{"formula": "Cr2Zr2TiO12", "sg": "P-1", "xc": "r2SCAN", "incompressibility [GPa]": 102}
{"formula": "B2 Co2 Ru1 Sm1", "sg": "Cmmm, orthorhombic", "case": "(0 4 1)-oriented surface", "xc": "r2SCAN", "vacuum work function [eV]": 3.7}